Calculated properties

Bi1 Sn1 Te3 (P2₁/m) | r²SCAN | mean bond length between the Bi site and its 6 nearest neighbours: 3.167 angstrom
Bi1 S2 Sn1 Y4 (P2/m) | r²SCAN | mean bond length between the Bi site and its 6 nearest neighbours: 3.062 angstrom
Bi1 Fe1 Na2 O4 (P2/m) | r²SCAN | mean bond length between the Bi site and its 6 nearest neighbours: 2.339 angstrom